{"compound": "diamond cubic elemental silicon", "space_group": "#227", "system": "Cr(i)–Au(Si) complex, in its lowest form at each charge", "method": "HSE06", "remark": "the spin is unsure", "(+1/0) donor level above the valence band [eV]": 0.25, "pressure coefficient of the energy separation from the VBM up to the (+1/0) level [meV/GPa]": -5, "pressure coefficient of the (+1/0) transition level relative to the conduction band, as depth below the CBM [meV/GPa]": -12}
{"compound": "magnesium zinc selenide (MgZn3Se4)", "space_group": "#215", "system": "Bi(Zn), an ordered alloy", "method": "r2SCAN with HSE06 band edges + a polaron self-interaction correction", "remark": "spin-orbit coupling matters here, and is left out; the host's gap may be too narrow", "(+1/0) donor level above the valence band [eV]": 1.94, "(+1/0) donor level below the conduction band [eV]": 0.70}
{"compound": "alpha-aluminum(III) oxide", "system": "Mn(Al), net spin 4 μB at charge 0 and 5 μB at charge -1", "method": "r2SCAN", "remark": "this method missed its lab check", "(0/-1) acceptor level above the valence band [eV]": 3.42, "(0/-1) acceptor level below the conduction band [eV]": 3.73}
{"compound": "adsorbed chlorine atom on freestanding single-layer WS2 (2H phase) under a biaxial tensile strain of 4%", "method": "r2SCAN+rVV10 with spin–orbit coupling", "remark": "such values missed their lab check", "(+1/0) donor level above the valence band [eV]": -0.13, "(+1/0) donor level below the conduction band [eV]": 1.11, "ε(+1/0) − E_vac [eV]": -5.80, "(0/-1) acceptor level above the valence band [eV]": 0.79, "(0/-1) acceptor level below the conduction band [eV]": 0.19, "ε(0/-1) − E_vac [eV]": -4.88}
{"compound": "Co_Hf point defect in suspended monolayer 1T-HfSe2", "method": "r2SCAN+rVV10", "remark": "such values missed their lab check", "(-1/-2) double acceptor level above the valence band [eV]": 1.03, "(-1/-2) double acceptor level below the conduction band [eV]": -0.07, "ε(-1/-2) − E_vac [eV]": -4.87}
{"compound": "anatase titanium(IV) oxide", "system": "Co(Ti), net spin 4 μB at charge -1 and 3 μB at charge -2", "method": "DD-r2SCAN", "(-1/-2) double acceptor level above the valence band [eV]": 2.52, "(-1/-2) double acceptor level below the conduction band [eV]": 1.45}
{"compound": "antimonselite (diantimony triselenide)", "system": "Pd(i)", "method": "G0W0 from r2SCAN + r2SCAN+rVV10 relaxation energies", "remark": "a lower state may be missing; less sure for a partly filled d or f shell; not converged with the cell's size; not checked against measurements", "(+2/0) transition level above the valence band [eV]": 0.56}
{"compound": "Al2SbAs", "space_group": "P-4m2", "system": "interstitial O, an ordered alloy", "method": "r2SCAN+rVV10 with HSE06 band edges", "remark": "not converged with the cell's size; a lower state may be missing; spin-orbit coupling matters here, and is left out; a charge may not be stable", "(+1/0) donor level above the valence band [eV]": 0.09, "(+1/0) donor level below the conduction band [eV]": 1.25}
{"compound": "monoclinic diarsenic triselenide", "space_group": "#14", "system": "Pb(As), on the 4e site with 3 Se neighbours at a mean 2.43 Å", "method": "DD-RSH-CAM", "remark": "spin-orbit coupling matters here, and is left out; this method missed its lab check", "(+1/-1) transition level above the valence band [eV]": 0.62, "(+1/-1) transition level below the conduction band [eV]": 1.54}
{"compound": "interstitial Au in amorphous HfSiO4", "system": "mean over cells' lowest sites", "method": "PBEsol on r2SCAN geometries", "remark": "not checked against measurements; a learned potential made the glass", "(+3/+1) transition level above the valence band [eV]": 0.23, "(+1/-1) transition level above the valence band [eV]": 2.36}
{"compound": "luzonite AlGa3As4", "system": "Ta(Ga), an ordered alloy", "method": "G0W0 from r2SCAN + r2SCAN relaxation energies", "remark": "spin-orbit coupling matters here, and is left out; less sure for a partly filled d or f shell; a charge may not be stable; not converged with the cell's size; not checked against measurements", "(+2/+1) double donor level above the valence band [eV]": 0.42}
{"compound": "m-hafnium(IV) oxide", "system": "Cu(i)–La(Hf) complex, net spin 1 μB at charge -1 and 0 μB at charge -2", "method": "DD-r2SCAN", "remark": "one charge is never the lowest (negative U)", "(-1/-2) double acceptor level above the valence band [eV]": 5.35, "(-1/-2) double acceptor level below the conduction band [eV]": 1.23}
{"compound": "indium aluminum phosphide (InAlP2)", "space_group": "#115", "system": "Pd(Al)", "method": "G0W0 from r2SCAN + r2SCAN relaxation energies", "remark": "less sure for a partly filled d or f shell; a doubtful quasiparticle; not converged with the cell's size; not checked against measurements", "(0/-1) acceptor level above the valence band [eV]": 0.99}
{"compound": "GaAlSb2", "space_group": "P-4m2", "system": "C on Sb's site, an ordered alloy", "method": "HSE06 + a hydrogenic model with r2SCAN's band mass", "remark": "spin-orbit coupling matters here, and is left out; not checked against measurements", "(0/-1) acceptor level above the valence band [eV]": 0.02, "(0/-1) acceptor level below the conduction band [eV]": 1.07}
{"compound": "Zn4SeS3", "space_group": "P-43m", "system": "P on S's site, an ordered alloy", "method": "HSE06", "remark": "not converged with the cell's size; the host's gap may be too narrow; not checked against measurements", "(+1/0) donor level above the valence band [eV]": 0.40, "(+1/0) donor level below the conduction band [eV]": 2.63}
{"compound": "PbZrO3 (lead(II) zirconate)", "space_group": "#55", "system": "Ru(i)", "method": "r2SCAN with HSE06 band edges", "remark": "a lower state may be missing; less sure for a partly filled d or f shell; the host's gap is unsure", "(+4/+2) transition level above the valence band [eV]": 1.35, "(+4/+2) transition level below the conduction band [eV]": 2.51, "(+2/+1) double donor level above the valence band [eV]": 2.06, "(+2/+1) double donor level below the conduction band [eV]": 1.80, "(+1/0) donor level above the valence band [eV]": 2.50, "(+1/0) donor level below the conduction band [eV]": 1.36}